First-principles data

1. HF2⁻-mediated Si–N bond breaking in the SiF3-NHSiH3 cluster model of silicon nitride in water, no further explicit waters, etchant at 1 mol/L, associative path: r2SCAN-D4/SMD//B3LYP-D4 (remark: this method missed its lab check; no saddle was found, so a constrained structure stands in for it; with so few waters the separated reactants lie too high, so the etchant seems too reactive) Gibbs energy of the third transition state relative to the separated reactants (Si-N breaks, 25 °C) -71.6 kJ/mol
2. Si–O bond-breaking step in the wet etching of SiO2 (modeled by the SiF3-OSiH3 cluster) by aqueous HF with H3PO4, 3 additional explicit water molecules, 1 M preassociated etchant, associative pathway: PBE0-D3(BJ)/SMD//B3LYP-D4 (remark: this method missed its lab check; in ωB97M-V/SMD it lies below a neighboring minimum, so is no barrier from that side) Gibbs energy of the third transition state relative to the separated reactants (2 H transfers, 25 °C) 14.7 kJ/mol
3. Si–Si bond scission in Si(SiH3)F2-SiH3 (Si cluster model) by aqueous F⁻ in the presence of NH4⁺, 3 additional explicit water molecules, 1 M preassociated etchant, associative pathway: PBE0-D3(BJ)/SMD//B3LYP-D4 (remark: this method missed its lab check; in ωB97M-V/SMD it lies below a neighboring minimum, so is no barrier from that side) Gibbs energy of the third transition state relative to the separated reactants (2 H transfers, 25 °C) 42.5 kJ/mol
4. the aqueous cleavage of the Si-N bond of Si(NH2)3-NHSiH3 (a cluster model of silicon nitride) by water (helped by NH4⁺), 3 further explicit waters, etchant at 1 mol/L, associative path: LC-ωPBE-D3(BJ)/SMD//B3LYP-D4 (remark: this method missed its lab check; in ωB97M-V/SMD it lies below a neighboring minimum, so is no barrier from that side) Gibbs energy of the third transition state relative to the separated reactants (H transfer, 25 °C) -25.3 kJ/mol
5. the aqueous cleavage of the Ga-P bond of Ga(OH)2(H2O)-PH2 (a cluster model of GaP) by HF, 6 further explicit waters, etchant at 1 mol/L, a path on which the metal first binds the new group: r2SCAN-D4/SMD//B3LYP-D4 (remark: this method missed its lab check; in ωB97M-V/SMD it lies below a neighboring minimum, so is no barrier from that side; includes the metal's uptake of water; the metal may hold too few waters) Gibbs energy of the third transition state relative to the separated reactants (Ga-P breaks, 25 °C) -23.6 kJ/mol
6. Si-O bond breaking by H2O, with assistance from HF, in the water-solvated Si(OSiH3)F2-OSiH3 cluster model of SiO2, 3 extra explicit H2O, [etchant] = 1 M, associative pathway: ωB97M-V/SMD//B3LYP-D4 (remark: this method missed its lab check; in ωB97M-V/SMD it lies below a neighboring minimum, so is no barrier from that side) Gibbs energy of the third transition state relative to the separated reactants (H transfer, 25 °C) 56.7 kJ/mol
7. the aqueous cleavage of the Si-N bond of Si(CH3)(OH)2-NHSiH3 (a cluster model of SiCN) by F⁻, 3 further explicit waters, etchant at 1 mol/L, associative path: DLPNO-CCSD(T)/CBS//B3LYP-D4 plus ωB97M-V/SMD solvation (remark: this method missed its lab check; in ωB97M-V/SMD it lies below a neighboring minimum, so is no barrier from that side) Gibbs energy of the third transition state relative to the separated reactants (Si-N breaks and H transfer, 25 °C) 72.0 kJ/mol
8. cleavage of the Si-N bond in Si(OH)2F-NHSiH3 (a Si3N4 model cluster) by aqueous F⁻, 3 extra explicit H2O, [etchant] = 1 M, associative pathway: LC-ωPBE-D3(BJ)/SMD//B3LYP-D4 (remark: this method missed its lab check; in ωB97M-V/SMD it lies below a neighboring minimum, so is no barrier from that side) Gibbs energy of the third transition state relative to the separated reactants (H transfer, 25 °C) 51.4 kJ/mol, Gibbs energy of the fourth transition state relative to the separated reactants (Si-N breaks, 25 °C) 37.9 kJ/mol